Calculations on p-type transport in Li4 O4 Ti1 [Cmcm, no. 63] with HSE06 + spin-orbit coupling yield a maximum power factor divided by relaxation time at 300 K of 25 ×10¹⁰ W/(m K² s), a maximum power factor divided by relaxation time at 600 K of 36 ×10¹⁰ W/(m K² s) and a maximum power factor divided by relaxation time at 900 K of 38 ×10¹⁰ W/(m K² s).
With r²SCAN + spin-orbit coupling, we obtain for p-type transport in pyrite-type GeN₂ [Pa-3, no. 205] a maximum power factor divided by relaxation time at 300 K of 21 ×10¹⁰ W/(m K² s), a maximum power factor divided by relaxation time at 600 K of 53 ×10¹⁰ W/(m K² s) and a maximum power factor divided by relaxation time at 900 K of 91 ×10¹⁰ W/(m K² s).
With r²SCAN + spin-orbit coupling, we obtain for electrons as charge carriers in Be1 S2 Zn1 [I-42d, no. 122] a maximum power factor divided by relaxation time at 300 K of 7.2 ×10¹⁰ W/(m K² s), a maximum power factor divided by relaxation time at 600 K of 24 ×10¹⁰ W/(m K² s) and a maximum power factor divided by relaxation time at 900 K of 44 ×10¹⁰ W/(m K² s).
Calculations on electrons as charge carriers in Al3 C3 Sc1 [P6₃/mmc, no. 194] with HSE06 + spin-orbit coupling yield a maximum power factor divided by relaxation time at 300 K of 12 ×10¹⁰ W/(m K² s), a maximum power factor divided by relaxation time at 600 K of 34 ×10¹⁰ W/(m K² s) and a maximum power factor divided by relaxation time at 900 K of 61 ×10¹⁰ W/(m K² s).
Calculations on p-type transport in Mg2 O1 S1 [Pmmn, no. 59] with HSE06 + spin-orbit coupling yield a maximum power factor divided by relaxation time at 300 K of 19 ×10¹⁰ W/(m K² s), a maximum power factor divided by relaxation time at 600 K of 36 ×10¹⁰ W/(m K² s) and a maximum power factor divided by relaxation time at 900 K of 52 ×10¹⁰ W/(m K² s).
Calculations on electrons as charge carriers in As1 Rh1 S4 [C2/m, no. 12] with r²SCAN + spin-orbit coupling (remark: The undoped crystal's own electrons and holes change the coefficient by 10 μV/K or more up to 10¹⁹ per cm³ at 900 K, and the second set's often at heavier doping and lower temperature too. Those values hang on the gap, and on giving electrons and holes the same relaxation time. r2SCAN usually makes a gap too narrow. HSE06 gives these bands a gap of 1.41 eV) yield a largest ratio of power factor to scattering time at 300 K with a thermopower of at least 100 μV/K in magnitude of 5.0 ×10¹⁰ W/(m K² s).
Calculations on electrons as charge carriers in Cu2 Se3 Te1 [Cc, no. 9] with HSE06 + spin-orbit coupling yield a largest ratio of power factor to scattering time at 300 K with a thermopower of at least 100 μV/K in magnitude of 4.3 ×10¹⁰ W/(m K² s).
Calculations on electrons as charge carriers in S4 Se1 Te2 Y4 [C2/m, no. 12] with r²SCAN + spin-orbit coupling yield a maximum power factor divided by relaxation time at 300 K of 34 ×10¹⁰ W/(m K² s), a maximum power factor divided by relaxation time at 600 K of 57 ×10¹⁰ W/(m K² s) and a maximum power factor divided by relaxation time at 900 K of 66 ×10¹⁰ W/(m K² s).
With HSE06 + spin-orbit coupling, we obtain for electrons as charge carriers in As1 Sb1 Te3 [C2/m, no. 12] a maximum power factor divided by relaxation time at 300 K of 11 ×10¹⁰ W/(m K² s), a maximum power factor divided by relaxation time at 600 K of 32 ×10¹⁰ W/(m K² s) and a maximum power factor divided by relaxation time at 900 K of 51 ×10¹⁰ W/(m K² s).
With HSE06 + spin-orbit coupling, we obtain for p-type transport in La2 Mo1 O6 [I4₁/acd, no. 142] a maximum power factor divided by relaxation time at 300 K of 27 ×10¹⁰ W/(m K² s), a maximum power factor divided by relaxation time at 600 K of 37 ×10¹⁰ W/(m K² s) and a maximum power factor divided by relaxation time at 900 K of 37 ×10¹⁰ W/(m K² s).
Calculations on p-type transport in 2H-AgGaO₂ with r²SCAN + spin-orbit coupling (remark: The undoped crystal's own electrons and holes change the coefficient by 10 μV/K or more up to 10¹⁸ per cm³ at 900 K, and the second set's often at heavier doping and lower temperature too. Those values hang on the gap, and on giving electrons and holes the same relaxation time. r2SCAN usually makes a gap too narrow. HSE06 gives these bands a gap of 2.05 eV) yield a maximum power factor divided by relaxation time at 300 K of 48 ×10¹⁰ W/(m K² s), a maximum power factor divided by relaxation time at 600 K of 87 ×10¹⁰ W/(m K² s) and a maximum power factor divided by relaxation time at 900 K of 110 ×10¹⁰ W/(m K² s).
With r²SCAN + spin-orbit coupling, we obtain for electrons as charge carriers in Cd1 Hg2 S1 Te2 [Cmc2₁, no. 36] (remark: The undoped crystal's own electrons and holes change the coefficient by 10 μV/K or more up to 10¹⁸ per cm³ at 600 K and up to 10¹⁹ at 900 K, and the second set's often at heavier doping and lower temperature too. Those values hang on the gap, and on giving electrons and holes the same relaxation time. r2SCAN usually makes a gap too narrow. HSE06 gives these bands a gap of 0.47 eV) a maximum power factor divided by relaxation time at 300 K of 0.50 ×10¹⁰ W/(m K² s), a maximum power factor divided by relaxation time at 600 K of 1.8 ×10¹⁰ W/(m K² s) and a maximum power factor divided by relaxation time at 900 K of 3.7 ×10¹⁰ W/(m K² s).
Calculations on p-type transport in S1 Te1 [P1, no. 1] with HSE06 + spin-orbit coupling yield a largest ratio of power factor to scattering time at 300 K with a thermopower of at least 100 μV/K in magnitude of 18 ×10¹⁰ W/(m K² s).
Calculations on p-type transport in Cl1 Pr1 Te1 [P4/nmm, no. 129] with HSE yield a maximum power factor divided by relaxation time at 300 K of 12 ×10¹⁰ W/(m K² s), a maximum power factor divided by relaxation time at 600 K of 25 ×10¹⁰ W/(m K² s) and a maximum power factor divided by relaxation time at 900 K of 37 ×10¹⁰ W/(m K² s).
Calculations on p-type transport in Be2 Mg1 S3 [Cc, no. 9] with HSE06 + spin-orbit coupling yield a largest ratio of power factor to scattering time at 300 K with a thermopower of at least 100 μV/K in magnitude of 15 ×10¹⁰ W/(m K² s).
Calculations on electrons as charge carriers in Ag1 Cu2 P1 S4 [Pmn2₁, no. 31] with HSE06 + spin-orbit coupling yield a maximum power factor divided by relaxation time at 300 K of 13 ×10¹⁰ W/(m K² s), a maximum power factor divided by relaxation time at 600 K of 28 ×10¹⁰ W/(m K² s) and a maximum power factor divided by relaxation time at 900 K of 38 ×10¹⁰ W/(m K² s).
With r²SCAN + spin-orbit coupling, we obtain for electrons as charge carriers in Cd1 Hg3 Se4 [Pmn2₁, no. 31] (remark: The undoped crystal's own electrons and holes change the coefficient by 10 μV/K or more up to 10¹⁸ per cm³ at 300 K, up to 10¹⁸ at 600 K and up to 10¹⁹ at 900 K, and the second set's often at heavier doping and lower temperature too. Those values hang on the gap, and on giving electrons and holes the same relaxation time. r2SCAN can close a real gap. HSE06 gives these bands a gap of 0.21 eV) a maximum power factor divided by relaxation time at 300 K of 0.64 ×10¹⁰ W/(m K² s), a maximum power factor divided by relaxation time at 600 K of 2.0 ×10¹⁰ W/(m K² s) and a maximum power factor divided by relaxation time at 900 K of 4.0 ×10¹⁰ W/(m K² s).
Calculations on p-type transport in As1 Si1 Ta1 [P4/nmm, no. 129] with r²SCAN + spin-orbit coupling (remark: The undoped crystal's own electrons and holes change the coefficient by 10 μV/K or more up to 10²¹ per cm³ at 300 K, up to 10²¹ at 600 K and up to 10²¹ at 900 K, and the second set's often at heavier doping and lower temperature too. Those values hang on the overlap, and on giving electrons and holes the same relaxation time. r2SCAN can close a real gap. HSE06 gives these bands no gap) yield a maximum power factor divided by relaxation time at 300 K of 2.4 ×10¹⁰ W/(m K² s), a maximum power factor divided by relaxation time at 600 K of 3.0 ×10¹⁰ W/(m K² s) and a maximum power factor divided by relaxation time at 900 K of 2.1 ×10¹⁰ W/(m K² s).
Calculations on electrons as charge carriers in Al1 Ga1 Mg1 Se2 Te2 [P1, no. 1] with HSE06 + spin-orbit coupling yield a largest ratio of power factor to scattering time at 300 K with a thermopower of at least 100 μV/K in magnitude of 6.0 ×10¹⁰ W/(m K² s).
Calculations on electrons as charge carriers in Cu2 Ga1 In1 Se2 Te2 [C2, no. 5] with r²SCAN + spin-orbit coupling (remark: The undoped crystal's own electrons and holes change the coefficient by 10 μV/K or more up to 10¹⁸ per cm³ at 600 K and up to 10¹⁹ at 900 K, and the second set's often at heavier doping and lower temperature too. Those values hang on the gap, and on giving electrons and holes the same relaxation time. r2SCAN usually makes a gap too narrow. HSE06 gives these bands a gap of 0.84 eV) yield a maximum power factor divided by relaxation time at 300 K of 2.6 ×10¹⁰ W/(m K² s), a maximum power factor divided by relaxation time at 600 K of 9.1 ×10¹⁰ W/(m K² s) and a maximum power factor divided by relaxation time at 900 K of 19 ×10¹⁰ W/(m K² s).
With HSE06 + spin-orbit coupling, we obtain for electrons in pyrochlore Y2Ti2O7 [Fd-3m] a maximum power factor divided by relaxation time at 300 K of 9.3 ×10¹⁰ W/(m K² s), a maximum power factor divided by relaxation time at 600 K of 26 ×10¹⁰ W/(m K² s) and a maximum power factor divided by relaxation time at 900 K of 36 ×10¹⁰ W/(m K² s).
Calculations on p-type transport in 2H-WS₂ with r²SCAN + spin-orbit coupling (remark: The undoped crystal's own electrons and holes change the coefficient by 10 μV/K or more up to 10¹⁸ per cm³ at 900 K, and the second set's often at heavier doping and lower temperature too. Those values hang on the gap, and on giving electrons and holes the same relaxation time. r2SCAN usually makes a gap too narrow. HSE06 gives these bands a gap of 1.60 eV) yield a largest ratio of power factor to scattering time at 300 K with a thermopower of at least 100 μV/K in magnitude of 3.3 ×10¹⁰ W/(m K² s), a largest ratio of power factor to scattering time at 600 K with a thermopower of at least 100 μV/K in magnitude of 10 ×10¹⁰ W/(m K² s) and a largest ratio of power factor to scattering time at 900 K with a thermopower of at least 100 μV/K in magnitude of 21 ×10¹⁰ W/(m K² s).
With r²SCAN + spin-orbit coupling, we obtain for p-type transport in Ba1 Cu1 Se3 Y1 [Cmcm, no. 63] (remark: The undoped crystal's own electrons and holes change the coefficient by 10 μV/K or more up to 10¹⁸ per cm³ at 900 K, and the second set's often at heavier doping and lower temperature too. Those values hang on the gap, and on giving electrons and holes the same relaxation time. r2SCAN usually makes a gap too narrow. HSE06 gives these bands a gap of 1.68 eV) a maximum power factor divided by relaxation time at 300 K of 5.0 ×10¹⁰ W/(m K² s), a maximum power factor divided by relaxation time at 600 K of 15 ×10¹⁰ W/(m K² s) and a maximum power factor divided by relaxation time at 900 K of 25 ×10¹⁰ W/(m K² s).
With HSE06 + spin-orbit coupling, we obtain for p-type transport in Cd3 O2 S1 [Cc, no. 9] a largest ratio of power factor to scattering time at 300 K with a thermopower of at least 100 μV/K in magnitude of 7.2 ×10¹⁰ W/(m K² s).